We ran DFT (r2SCAN) on the (010) surface of AgCu2PS4 (Pmn21) and found that its ionization potential is 5.34 eV.

We ran r2SCAN+rVV10 on a (100)-oriented surface of As3CuSn2 (Cc) and found that its surface energy γ is 0.78 J/m^2.